With r²SCAN, we obtain for Ca₂OsGaO₆ (Fm-3m) (remark: not the ground state) a volume of 11.5 Å³/atom.
With PET-OMat-S (machine-learned potential), we obtain for W₃Mo₅N₈ (Cm) (+2% biaxial strain in the (001) plane) a volume of 10.4 Å³/atom.
With MACE-MPA-0 (machine-learned potential), we obtain for Sr₂RuSnO₆ (I4/m) (+2.4% uniaxial strain along [100]) (remark: not the ground state) a volume of 13.4 Å³/atom.
Calculations on MgZn₄S₄Se (R3m) (+2.4% biaxial strain in the (0001) plane) with PET-MAD-S 1.6 (machine-learned potential) yield a volume of 21.5 Å³/atom.